r²SCAN+D3(BJ) gives Re2S6W (P-6m2, hexagonal) a density of 7.359 g/cm³, a mean distance to the nearest neighbour of 2.392 Å, a lattice constant a of 3.233 Å, a lattice constant c of 18.66 Å and a mean distance from the Re site to its 6 nearest neighbours of 2.379 Å. r²SCAN gives In3Ti5 (P6_3/mcm, hexagonal) a density of 6.322 g/cm³, a mean distance to the nearest neighbour of 2.762 Å, a lattice constant a of 8.063 Å, a lattice constant c of 5.446 Å and a mean distance from the In site to its 11 nearest neighbours of 2.942 Å. r²SCAN predicts that Au2CaF8Sr (I422, tetragonal) has a density of 6.212 g/cm³, a mean distance to the nearest neighbour of 2.170 Å, a lattice constant a of 5.699 Å, a lattice constant c of 11.09 Å and a mean distance from the Au site to its 4 nearest neighbours of 2.118 Å. r²SCAN gives PdV2 (Cmmm, orthorhombic) a density of 8.349 g/cm³, a mean distance to the nearest neighbour of 2.522 Å, a lattice constant a of 4.319 Å, a lattice constant b of 12.96 Å and a lattice constant c of 2.961 Å. r²SCAN predicts that Mn4CuC2As (P-6m2) has a density of 7.059 g/cm³, a mean distance to the nearest neighbour of 2.143 Å, a lattice constant a of 2.943 Å, a lattice constant c of 11.98 Å and a mean distance from the Cu site to its 12 nearest neighbours of 2.784 Å. r²SCAN gives PSnTe2Y4 (Cmmm, orthorhombic) (ordering with P2/m symmetry, 62% of pairs unlike) a density of 5.682 g/cm³ and a mean distance to the nearest neighbour of 2.977 Å. r²SCAN gives HfO4Zr (Pmmn, orthorhombic) a density of 8.307 g/cm³, a mean distance to the nearest neighbour of 2.064 Å, a lattice constant a of 3.581 Å, a lattice constant b of 3.582 Å, a lattice constant c of 10.40 Å and a mean distance from the Zr site to its 4 nearest neighbours of 2.070 Å. r²SCAN gives Rb2K2Mg2SnSi (Amm2) a density of 2.375 g/cm³, a mean distance to the nearest neighbour of 3.181 Å, a lattice constant a of 6.510 Å, a lattice constant b of 11.08 Å, a lattice constant c of 8.617 Å and a mean distance from the Mg site to its 2 nearest neighbours of 2.675 Å. GGA-PBEsol gives Ni2NpSi2 (I4/mmm, tetragonal) (remark: not the ground state) a density of 9.460 g/cm³, a mean distance to the nearest neighbour of 2.426 Å, a lattice constant a of 3.877 Å, a lattice constant c of 9.590 Å and a mean distance from the Ni site to its 4 nearest neighbours of 2.286 Å. Measurements on Ni2NpSi2 (I4/mmm) find a = 3.935, c = 9.466 Å (ThCr2Si2 type). r²SCAN predicts that AsBr2Ca3Cl (P4/mmm, tetragonal) has a density of 3.201 g/cm³, a mean distance to the nearest neighbour of 2.918 Å, a lattice constant a of 5.836 Å, a lattice constant c of 5.946 Å and a mean distance from the Ca site to its 6 nearest neighbours of 2.937 Å. r²SCAN gives AlMo8 (C2/m, monoclinic) a density of 9.417 g/cm³, a mean distance to the nearest neighbour of 2.691 Å, a lattice constant a of 9.946 Å, a lattice constant b of 9.435 Å, a lattice constant c of 3.148 Å and a β of the conventional cell of 108.4 °. r²SCAN predicts that MgNi2Ga (P42/mmc) has a density of 6.911 g/cm³, a mean distance to the nearest neighbour of 2.497 Å, a lattice constant a of 5.947 Å and a lattice constant c of 5.745 Å. r²SCAN gives GeTe (P6_3/mmc, hexagonal) a density of 6.107 g/cm³, a mean distance to the nearest neighbour of 3.011 Å, a lattice constant a of 4.157 Å, a lattice constant c of 7.275 Å and a mean distance from the Ge site to its 6 nearest neighbours of 3.011 Å. In experiments on GeTe (rhombohedral, low-temperature, R3m), the density is 6.29 g/cm³ (x-ray density). HSE06+D3 gives HfZrSnSe6 (R-3) (R-3 order with 0% unlike pairs) a density of 6.039 g/cm³, a mean distance to the nearest neighbour of 2.681 Å, a lattice constant a of 6.549 Å and a lattice constant c of 38.30 Å. GGA-PBEsol predicts that AgBi2Cu2La (P-3m1, trigonal) has a density of 10.04 g/cm³, a mean distance to the nearest neighbour of 2.816 Å, a lattice constant a of 4.533 Å, a lattice constant c of 7.364 Å and a mean distance from the Cu site to its 7 nearest neighbours of 2.787 Å. GGA-PBEsol predicts that TiAg (Pm-3m) has a density of 7.658 g/cm³, a mean distance to the nearest neighbour of 2.799 Å, a lattice constant a of 3.232 Å and a shortest distance from Ag to another atom of 2.799 Å. GGA-PBEsol predicts that Mn3Mo (Cmcm, orthorhombic) has a density of 9.067 g/cm³, a mean distance to the nearest neighbour of 2.447 Å, a lattice constant a of 5.706 Å, a lattice constant b of 8.200 Å, a lattice constant c of 4.082 Å and a mean distance from the Mn site to its 14 nearest neighbours of 2.656 Å. HSE gives AlGa2InP4 (P-42m, tetragonal) a density of 3.893 g/cm³, a mean distance to the nearest neighbour of 2.396 Å, a lattice constant a of 5.565 Å, a lattice constant c of 5.581 Å and a mean distance from the P site to its 4 nearest neighbours of 2.413 Å. r²SCAN gives C8Si5W3 (P3m1, trigonal) a density of 7.218 g/cm³, a mean distance to the nearest neighbour of 1.921 Å, a lattice constant a of 3.093 Å, a lattice constant c of 21.88 Å and a mean distance from the W site to its 4 nearest neighbours of 2.057 Å. r²SCAN gives Cu2ScZn (P4/mmm, tetragonal) (ordering with P4/mmm symmetry, 67% of pairs unlike) a density of 6.535 g/cm³ and a mean distance to the nearest neighbour of 2.733 Å. r²SCAN gives Nb3Co3Al2 (R32) a density of 7.485 g/cm³, a mean distance to the nearest neighbour of 2.484 Å, a lattice constant a of 7.111 Å, a lattice constant c of 7.744 Å and a mean distance from the Nb site to its 12 nearest neighbours of 2.771 Å. r²SCAN predicts that LaZr2Pb (Cmcm) has a density of 7.649 g/cm³, a mean distance to the nearest neighbour of 3.203 Å, a lattice constant a of 4.532 Å, a lattice constant b of 22.27 Å, a lattice constant c of 4.548 Å and a mean distance from the Pb site to its 9 nearest neighbours of 3.307 Å. GGA-PBEsol gives FeNa2S4Sn (Fmm2, orthorhombic) a density of 2.969 g/cm³, a mean distance to the nearest neighbour of 2.403 Å, a lattice constant a of 7.733 Å, a lattice constant b of 7.734 Å, a lattice constant c of 13.05 Å and a mean distance from the Na site to its 4 nearest neighbours of 2.723 Å. HSE predicts that Pb4SSeTe2 (P4mm, tetragonal) has a density of 7.883 g/cm³ and a mean distance to the nearest neighbour of 3.025 Å.